r2SCAN+rVV10 predicts that amorphous Hf73Nb17La10 oxide (remark: a learned potential made the glass) has a κ_min (Cahill-Pohl, 300 K) of 0.84 W/mK, a Cahill–Pohl κ_min in the high-temperature limit of 0.92 W/mK, a longitudinal wave velocity of 4.51 km/s and a vT of 2.30 km/s.

r2SCAN+rVV10 predicts that a-Si–Sb–Te–Se (8 at.% Si, 59 at.% Sb, 28 at.% Te and 5 at.% Se) (remark: a learned potential made the glass; its conductivities tend to be high) has a κ_min (Cahill-Pohl, 300 K) of 0.27 W/mK, a Cahill–Pohl κ_min in the high-temperature limit of 0.27 W/mK, a longitudinal wave velocity of 2.42 km/s and a vT of 1.33 km/s.

r2SCAN+rVV10 gives a-Ta0.74Hf0.26Ox (remark: a learned potential made the glass) a κ_min (Cahill-Pohl, 300 K) of 0.79 W/mK, a Cahill–Pohl κ_min in the high-temperature limit of 0.85 W/mK, a longitudinal wave velocity of 4.12 km/s and a vT of 2.27 km/s.

r2SCAN+rVV10 predicts that a-Ta0.68Al0.25Zr0.07Ox (remark: a learned potential made the glass) has a κ_min (Cahill-Pohl, 300 K) of 0.84 W/mK, a Cahill–Pohl κ_min in the high-temperature limit of 0.91 W/mK, a longitudinal wave velocity of 4.39 km/s and a vT of 2.43 km/s.

r2SCAN+rVV10 predicts that a-TaHfScOx (Ta:Hf:Sc = 80:13:7) (remark: a learned potential made the glass) has a κ_min (Cahill-Pohl, 300 K) of 0.76 W/mK, a Cahill–Pohl κ_min in the high-temperature limit of 0.81 W/mK, a longitudinal wave velocity of 4.09 km/s and a vT of 2.14 km/s.

r2SCAN+rVV10 predicts that amorphous tin indium gallium oxide (Sn0.45In0.32Ga0.23O1.725) (remark: a learned potential made the glass) has a κ_min (Cahill-Pohl, 300 K) of 0.95 W/mK, a Cahill–Pohl κ_min in the high-temperature limit of 1.1 W/mK, a longitudinal wave velocity of 5.07 km/s and a vT of 2.64 km/s.

r2SCAN+rVV10 predicts that amorphous As42Se58 (remark: a learned potential made the glass; its conductivities tend to be high) has a κ_min (Cahill-Pohl, 300 K) of 0.26 W/mK, a Cahill–Pohl κ_min in the high-temperature limit of 0.27 W/mK, a longitudinal wave velocity of 2.19 km/s and a vT of 1.15 km/s.

r2SCAN+rVV10 gives a-Sb–Te (23 at.% Sb and 77 at.% Te) (remark: a learned potential made the glass; its conductivities tend to be high) a κ_min (Cahill-Pohl, 300 K) of 0.24 W/mK, a Cahill–Pohl κ_min in the high-temperature limit of 0.24 W/mK, a longitudinal wave velocity of 2.27 km/s and a vT of 1.19 km/s.

r2SCAN+rVV10 predicts that amorphous Ge35As33Te32 (remark: a learned potential made the glass; its conductivities tend to be high) has a κ_min (Cahill-Pohl, 300 K) of 0.34 W/mK, a Cahill–Pohl κ_min in the high-temperature limit of 0.35 W/mK, a longitudinal wave velocity of 2.78 km/s and a vT of 1.56 km/s.

r2SCAN+rVV10 predicts that a-Hf0.56Si0.26La0.18Ox (remark: a learned potential made the glass) has a κ_min (Cahill-Pohl, 300 K) of 0.85 W/mK, a Cahill–Pohl κ_min in the high-temperature limit of 0.94 W/mK, a longitudinal wave velocity of 4.65 km/s and a vT of 2.40 km/s.

r2SCAN+rVV10 predicts that amorphous indium tin oxide (In0.74Sn0.26O1.63) (remark: a learned potential made the glass) has a κ_min (Cahill-Pohl, 300 K) of 0.88 W/mK, a Cahill–Pohl κ_min in the high-temperature limit of 0.98 W/mK, a longitudinal wave velocity of 4.91 km/s and a vT of 2.44 km/s.

r2SCAN+rVV10 gives a-Ge–Si–S (48 at.% Ge, 16 at.% Si and 36 at.% S) (remark: a learned potential made the glass; its conductivities tend to be high) a κ_min (Cahill-Pohl, 300 K) of 0.57 W/mK, a Cahill–Pohl κ_min in the high-temperature limit of 0.60 W/mK, a longitudinal wave velocity of 4.09 km/s and a vT of 2.36 km/s.

r2SCAN+rVV10 predicts that a-HfLaOx (Hf:La = 80:20) (remark: a learned potential made the glass) has a κ_min (Cahill-Pohl, 300 K) of 0.87 W/mK, a Cahill–Pohl κ_min in the high-temperature limit of 0.96 W/mK, a longitudinal wave velocity of 4.78 km/s and a vT of 2.43 km/s.

r2SCAN+rVV10 gives a-Sn–Te (11 at.% Sn and 89 at.% Te) (remark: a learned potential made the glass; its conductivities tend to be high) a κ_min (Cahill-Pohl, 300 K) of 0.24 W/mK, a Cahill–Pohl κ_min in the high-temperature limit of 0.24 W/mK, a longitudinal wave velocity of 2.25 km/s and a vT of 1.21 km/s.

r2SCAN+rVV10 predicts that amorphous As34In9Se57 (remark: a learned potential made the glass; its conductivities tend to be high) has a κ_min (Cahill-Pohl, 300 K) of 0.27 W/mK, a Cahill–Pohl κ_min in the high-temperature limit of 0.28 W/mK, a longitudinal wave velocity of 2.27 km/s and a vT of 1.21 km/s.

r2SCAN+rVV10 gives a-Al0.57Si0.23Mg0.2Ox (remark: a learned potential made the glass) a κ_min (Cahill-Pohl, 300 K) of 1.3 W/mK, a Cahill–Pohl κ_min in the high-temperature limit of 1.7 W/mK, a longitudinal wave velocity of 7.34 km/s and a vT of 4.01 km/s.

r2SCAN+rVV10 predicts that a-Sn0.45Si0.29Ga0.26Ox (remark: a learned potential made the glass) has a κ_min (Cahill-Pohl, 300 K) of 0.94 W/mK, a Cahill–Pohl κ_min in the high-temperature limit of 1.0 W/mK, a longitudinal wave velocity of 4.98 km/s and a vT of 2.75 km/s.

r2SCAN+rVV10 gives amorphous Al58Si22Sr20 oxide (remark: a learned potential made the glass) a κ_min (Cahill-Pohl, 300 K) of 1.0 W/mK, a Cahill–Pohl κ_min in the high-temperature limit of 1.2 W/mK, a longitudinal wave velocity of 5.82 km/s and a vT of 3.25 km/s.

r2SCAN+rVV10 gives a-Y0.38Zn0.36Si0.26Ox (remark: a learned potential made the glass) a κ_min (Cahill-Pohl, 300 K) of 0.98 W/mK, a Cahill–Pohl κ_min in the high-temperature limit of 1.1 W/mK, a longitudinal wave velocity of 5.50 km/s and a vT of 2.81 km/s.

r2SCAN+rVV10 gives a-Mg0.5Si0.5Ox (remark: a learned potential made the glass) a κ_min (Cahill-Pohl, 300 K) of 1.2 W/mK, a Cahill–Pohl κ_min in the high-temperature limit of 1.4 W/mK, a longitudinal wave velocity of 6.47 km/s and a vT of 3.59 km/s.

r2SCAN+rVV10 predicts that a-Si–As–Se (20 at.% Si, 44 at.% As and 36 at.% Se) (remark: a learned potential made the glass; its conductivities tend to be high) has a κ_min (Cahill-Pohl, 300 K) of 0.30 W/mK, a Cahill–Pohl κ_min in the high-temperature limit of 0.31 W/mK, a longitudinal wave velocity of 2.47 km/s and a vT of 1.34 km/s.

r2SCAN+rVV10 predicts that amorphous silicon-tellurium (30 at.% Si and 70 at.% Te) (remark: a learned potential made the glass; its conductivities tend to be high) has a κ_min (Cahill-Pohl, 300 K) of 0.23 W/mK, a Cahill–Pohl κ_min in the high-temperature limit of 0.23 W/mK, a longitudinal wave velocity of 2.16 km/s and a vT of 1.20 km/s.

r2SCAN+rVV10 predicts that a-Si-Al-B-O-N (cation ratio Si:Al:B = 70:24:6, N/(N+O) = 0.68) (remark: a learned potential made the glass) has a κ_min (Cahill-Pohl, 300 K) of 1.5 W/mK, a Cahill–Pohl κ_min in the high-temperature limit of 2.2 W/mK, a longitudinal wave velocity of 9.06 km/s and a vT of 5.15 km/s.

r2SCAN+rVV10 predicts that a-In0.64Hf0.19Si0.17Ox (remark: a learned potential made the glass) has a κ_min (Cahill-Pohl, 300 K) of 0.88 W/mK, a Cahill–Pohl κ_min in the high-temperature limit of 0.97 W/mK, a longitudinal wave velocity of 4.85 km/s and a vT of 2.44 km/s.